Simulation summary

[ωB97X-D3(BJ)] pre-reactive complex for the protonolysis reaction AlH(CH3)2 + CH3OH → AlH(CH3O)(CH3) + CH4 in the gas phase, 2S+1 = 1: interatomic distance R(Al-C) for the bond cleaved during the reaction = 1.97 angstrom, MBO of the Al–C bond that breaks in the reaction = 1.03, interatomic distance R(H-O) for the bond cleaved during the reaction = 0.97 angstrom, MBO of the H–O bond that breaks in the reaction = 0.94, r(Al–O) for the bond made in the reaction = 2.01 angstrom, Al-O MBO (bond formed on reaction) = 0.41
[rev-vdW-DF2] O atom transfer from adsorbed MoOCl to the Si-terminated Mo5Si3(110) surface, leaving MoCl* (remark: this method missed its lab check; the saddle has no imaginary mode on a rigid slab): energy barrier for the surface reaction from the adsorbed initial state = 0.21 eV